Within DFT (r2SCAN), a Ga atom (bonded to 4 O at 1.81 to 1.87 Å) in amorphous oxide of In and Ga in the atomic ratio 1:5 (undefected host, quenched structure no. 2) (remark: such values missed their lab check; a learned potential made the glass) is found to have a quadrupole coupling C_Q of ⁷¹Ga of 22.1 MHz and a field-gradient asymmetry η of 0.65.
pseudomorphic V on Ir(110) (2 monolayers) was studied in r2SCAN+rVV10, where its work function equals 3.95 eV, its shortest distance from the first layer to substrate Ir equals 2.63 Å, its Bader charge per atom of the first layer equals 0.68 e, its magnitude of the top layer's Hirshfeld spin moment per atom equals 1.60 μB and its top layer's d-band centre relative to the Fermi level equals 0.65 eV.
Within HSE06 + transition-state theory with r2SCAN prefactors, an O vacancy in amorphous InGaZnO4 of low density (4.75 g/cm³) (168-atom sample no. 2) (remark: a learned potential made the glass; not checked against measurements; the highest saddle's energy is only estimated) is found to have a log10 of the defect's diffusivity in cm²/s (at 100 °C, Fermi level at the conduction band minimum, with trapping at charge 0) of -30.1, a log10 of the defect's diffusivity in cm²/s (at 200 °C, Fermi level at the conduction band minimum, with trapping at charge 0) of -23.7, a log10 of the defect's diffusivity in cm²/s (at 300 °C, Fermi level at the conduction band minimum, with trapping at charge 0) of -19.5 and a log10 of the defect's diffusivity in cm²/s (at 400 °C, Fermi level at the conduction band minimum, with trapping at charge 0) of -16.6.
Within ωB97M-V//ωB97X-D3(BJ), dissociative ionization of gaseous BeBr by electron impact to give Be + Br⁺ + 2 e⁻ (remark: not checked against measurements) is found to have a thermochemical threshold energy at 0 K of 14.73 eV.
H⁺ release from aqueous [Cu(C₂H₇O₇P₂)(H₂O)₄]⁺ with elimination of H₂O to form dissolved [Cu(C₂H₆O₇P₂)(H₂O)₃] (ligand, in any protonation state: 1-hydroxyethane-1,1-diphosphonate) was studied in PBE0-D3(BJ)/SMD//B3LYP-D4 with no outer waters and a literature proton hydration energy (remark: the same calculation in ωB97M-V/SMD missed its lab check; the method's mean absolute error on like measurements is 4.1 log units), where its pKa at 25 °C equals -3.0.
Within ωB97M-V/SMD//B3LYP-D4, the second transition state in the aqueous cleavage of the Si-N bond of Si(NHSiH3)(NH2)2-NHSiH3 (a cluster model of silicon nitride) by HF with H3O⁺ (3 further explicit waters, etchant at 1 mol/L, its parts already together, associative path; at this point: Si-O forms) is found to have a Si-N Wiberg bond order (bond to the leaving group) of 0.74, an intrinsic atomic orbital charge on the central Si of 1.78 e, an intrinsic atomic orbital charge on the leaving N of -1.19 e and a Si-O Wiberg bond order (forming bond) of 0.12.
Within one-shot HSE06 on r2SCAN+rVV10 orbitals and geometries, a free-standing (010) film of 6 cation layers cut from monoclinic (P21/c) HfO2 (at +1.5% biaxial strain, bare) (remark: this method missed its lab check; the k-mesh can miss a band edge) is found to have an ionisation energy (from the bulk band edge, mean of both faces) of 8.94 eV.
The arsenic recoil atom in cubic gallium(III) arsenide in F-43m (PKA coordinated by 4 Ga, 144-atom supercell, 0 K, recoil direction [-0.2 -1 -0.57], 29° from the direction to a bonded neighbor, impact parameter 1.2 Å with the Ga atom 2.1 Å ahead) was studied in r2SCAN molecular dynamics (remark: not checked against measurements; from the kinematics of one head-on collision with a free atom), where its minimum Xe ion energy to give the threshold recoil (for any lasting damage) equals 23.3 eV and its minimum electron energy to give the threshold recoil (for any lasting damage) equals 496 keV.
Within r2SCAN+rVV10, the reaction O-H* + Si(OH)(OtBu)3 → O-Si(OH)(OtBu)2* + tBuOH (Si(OH)(OtBu)3 = tris(tert-butoxy)(hydroxy)silane) on methylated amorphous SiO2 (a model of SiOCH), with 2.8 Si-CH3 and 1.4 OH per nm² (1.45 nm² cell) (remark: one patch of a glass that a learned potential made; the slab may have a lower form) is found to have a H-O distance at the transition state (a bond that the reaction forms) of 1.06 Å, a Si-O distance at the transition state (a bond that the reaction forms) of 2.14 Å, a O-H distance at the transition state (a bond that the reaction breaks) of 1.41 Å, a Si-O distance at the transition state (a bond that the reaction breaks) of 1.78 Å, a lower bound on the transition state's imaginary frequency of 212 cm-1 and a zero-point correction to the transition-state energy (relative to the separated reactants) of 0.02 eV.
The reaction Si-H + H2O → Si-OH + H2 of one molecule with one Si-H bond in amorphous silicon nitride with excess silicon and 13 at.% incorporated H (SiN:H, simulated as Si₅₂N₅₆H₁₆) (at one 1.49 Å bond picked for a low transition state and for a low product, with the attacked Si bonded to 2 H and 2 N, and the leaving H to 1 Si, in the product) was studied in r2SCAN+rVV10 (remark: the glass is a bond-switching model), where its distance from the attacked Si to the molecule's O equals 1.64 Å.
the reaction Hf(N(CH3)2)2N* + H* → Hf(N(CH3)2)N* + HN(CH3)2* on Hf/N-terminated HfN(100) was studied in rev-vdW-DF2 (remark: this method missed its lab check; the program warned about an electronic state; the saddle is only one stage's, and another may be higher; a much lower path may exist; DFT didn't follow the whole path), where its activation barrier from the separately adsorbed reactants equals 2.40 eV.
Within HSE06 on r2SCAN geometries, an O atom (bonded to 1 In and 3 Zn; 3.55 Å from the defect) at interstitial H (charge +1; as a hydroxyl; nearest metals Zn at 2.4 Å, Zn at 2.4 Å, Zn at 2.5 Å, Zn at 2.7 Å and Zn at 2.8 Å) in amorphous In-Ga-Zn oxide (In:Ga:Zn = 1:1:4) (remark: such values missed their lab check; a learned potential made the glass) is found to have a quadrupole coupling C_Q of ¹⁷O of -2.16 MHz.